At the r2SCAN+rVV10 level, Y₆PTe₃S₂ (C2/m, No. 12) shows an elastic constant C46 of 24.0 GPa. According to r²SCAN, SmScGe (I4/mmm, No. 139) has a magnetic moment at the samarium sites with 4f moments omitted of 0.24 μ_B, a magnetic moment at the scandium sites with 4f moments omitted of 0.26 μ_B and a magnetic moment at the germanium sites with 4f moments omitted of -0.06 μ_B. At the r²SCAN level, Pd₃Ag₈ (C2/m, No. 12) shows a volume per atom of 16.5 A^3/atom. At the r²SCAN level, HfCu2Zn (Fm-3m) shows a reflection dip wavelength λ_dip of 490 nm and a reflectivity at the bottom of the spectral dip of 30 %.